Q: What does r2SCAN+rVV10 give for a Pca2_1 Hf0.5Zr0.5O2 (100) slab in vacuum (6 cation layers) (polar along c, Hf and Zr ordered in alternate layers, after adsorption of 1 HF on each face of the 26 Å² cell) (remark: the same calculation in HSE06 missed its lab check; sensitive to the arrangement of H; the k-mesh can miss a band edge)?
A: The bulk-referenced ionization potential of the positively polarized surface is 7.91 eV and the bulk-based ionization potential (IP) of the negative polar face is 8.12 eV.

Task: estimate the r2SCAN+rVV10 result for a Pca2_1 ZrO2 (111) slab in vacuum (4 cation layers) (polarization along c, per 46 Å² cell: 4 H2O on each side, 1 H⁺ removed from the positive side and added to the negative side) (remark: not checked against measurements; some molecules are loosely bound and turn easily; sensitive to the arrangement of H; the k-mesh can miss a band edge).
Answer: ionisation energy E_I on the P+ side 6.34 eV, IE of the P⁻ face 5.54 eV, EA of the positively polarized surface 1.83 eV, EA (negative polar face) 1.03 eV and theoretical bandgap energy (counting any surface states) 4.5 eV

Q: What does r2SCAN+rVV10 give for a free-standing (-111) slab of monoclinic (P21/c) HfO2 with 5 cation layers (44 Å² surface cell, 1 H2O added to each of the top and bottom faces) (remark: the same calculation in HSE06 missed its lab check; sensitive to the arrangement of H; the k-mesh can miss a band edge)?
A: The ionization energy from the bulk VBM averaged over both surfaces is 6.45 eV.